With DFT-r2SCAN, we obtain for intermetallic LuPrSn6 in P4/mmm, tetragonal a density of states within about 0.2 eV of the Fermi level of 0.687 states/eV per atom, a spin polarisation near the Fermi level of 36.62 % and a largest spin moment on one atom of 2.183 μB.